crystal, space group, method, remark, heat of formation [eV per atom], measured
NaLi2Sb, Amm2, LDA, -, -0.5, -
InGa4As4Bi, Imm2, LDA, -, -0.2, -
Ti3MoS2Se6, Pmm2, SCAN+rVV10, doubtful: it includes the strain energy of another functional's geometry, -1.1, -
HfZrRu2Sb2, P-4m2, LDA, doubtful: it includes the strain energy of another functional's geometry, -0.5, -
ScAl2N3, I-4m2, WC, doubtful: it includes the strain energy of another functional's geometry, -1.5, -
ordered SnS0.5Se0.5, Pmn2_1, PET-MAD-S 1.6 (machine-learned potential), doubtful: it includes the strain energy of another functional's geometry, -0.5, -
Mg2ScAl3O8, R-3m, r2SCAN, -, -3.3, -
CaNiPN, P4/nmm, HSE06, -, -1.0, -
Ti3TaIn2C2, P3m1, r2SCAN+D3(BJ)-ATM+SOC, -, -0.8, -
Ti4MoRu3, P4/mmm, SevenNet-l3i5 (machine-learned potential), -, -0.7, -
ZrNbMo, P3m1, r2SCAN, -, 0.0, -
ditungsten boride, I4/mcm, TM, -, -0.3, "formation enthalpy -0.231 eV/atom (tetragonal, 298 K)"